First-principles data

DFT (PBEsol) run on SrLa2HfO6 (space group R-3) finished: B0 = 99 GPa
PET-OMAD-S (machine-learned potential) run on As₂Cu₂LaNa (space group P3̄m1, trigonal) finished: B0 = 48 GPa
PET-MAD-S 1.6+D3(BJ) (machine-learned potential) run on KN₂P (space group Fd3̄m, cubic) finished: B0 = 185 GPa
PET-OMat-S (machine-learned potential) run on CoGaNbRu (space group F4̄3m, cubic) finished: B0 = 199 GPa
EAM (force field) run on AlCoNiTa (space group F4̄3m, cubic) finished: B0 = 132 GPa
MACE-MPA-0 (machine-learned potential) run on CuGa₂MnPt₂Ti₂ (space group P4̄m2, tetragonal) finished: B0 = 149 GPa
DFT (PBEsol) run on ordered Ir₂Si₀.₅Ge₀.₅ (space group Pmn2₁, orthorhombic) finished: B0 = 294 GPa
MACE-MPA-0+D3(BJ) (machine-learned potential) run on antimony selenide bromide (space group P6₃mc, hexagonal) finished: B0 = 20 GPa
DFT (PBEsol) run on TlInF6 (space group R-3) finished: B0 = 18 GPa
DFT (PBEsol) run on Ta5WCo6 (space group Immm), on the lattice of Ta5WMo6 finished: B0 = 96 GPa
r2SCAN meta-GGA run on AuAg4 (space group I4/m) finished: B0 = 112 GPa
PET-OMAD-S (machine-learned potential) run on Ca₄NiSe₆ (space group R3̄c, rhombohedral) finished: B0 = 38 GPa
PET-OMat-S (machine-learned potential) run on MnNi₁₂Pt₃ (space group P4/mmm, tetragonal) finished: B0 = 194 GPa
r2SCAN meta-GGA run on Mg2Ge2P3As (space group C2) finished: B0 = 68 GPa
Stillinger-Weber (force field) run on ordered Hg₀.₅Zn₀.₅Te (space group P6₃mc, hexagonal) finished: B0 = 48 GPa
SevenNet-0 (machine-learned potential) run on SeSn₆Te₅ (space group C2/m, monoclinic) finished: B0 = 39 GPa
r2SCAN meta-GGA run on LuMg₃N₃O₃Sc₂ (space group C2/m, monoclinic) finished: B0 = 181 GPa
DFT (PBEsol) run on HfPSc (space group P4/nmm, tetragonal) finished: B0 = 120 GPa
MACE-MPA-0 (machine-learned potential) run on Ge₂NbTi₂ (space group P4/mbm, tetragonal) finished: B0 = 158 GPa
r2SCAN meta-GGA run on F₅FrKMn (space group Pmmm, orthorhombic) finished: B0 = 25 GPa
vdW-DF2 run on Nb₃S₂ (space group I4/mmm, tetragonal) finished: B0 = 63 GPa
SevenNet-l3i5+D3(BJ) (machine-learned potential) run on K₂Li₂Se₄Ti (space group C222, orthorhombic) finished: B0 = 21 GPa
SevenNet-l3i5 (machine-learned potential) run on Co4Pd3 (space group R-3m) finished: B0 = 153 GPa
PET-OMat-S (machine-learned potential) run on Cd₂S₂TeZn (space group P3m1, trigonal) finished: B0 = 46 GPa